Simulation summary

Task: estimate the MACE-MPA-0 (machine-learned potential) result for cubic TaTi3 [Fm-3m, #225] (remark: doubtful: the cell and its end members may not have kept one structure).
Answer: mixing energy relative to Ta and Ti in the Im-3m structure 16.05 meV per atom

Task: estimate the DFT (LDA) result for cubic Ta3Ti [Fm-3m, #225] (remark: doubtful: it includes the strain energy of another functional's geometry).
Answer: mixing energy relative to Ta and Ti in the Im-3m structure 17.72 meV per atom